First-principles data

Task: estimate the HSE06-D3//r2SCAN+rVV10 result for tBuOH adsorbed on α-cristobalite SiO2(101) with 2.4 OSiMe3 and 2.4 OH per nm² (coverage 0.61 per nm², intact) (remark: not checked against measurements; distant slab atoms move, so it may depend on the cell's size; one of several forms of this termination).
Answer: E<sub>slab</sub>+ads − E<sub>slab</sub> − E<sub>ads</sub>,free -0.61 eV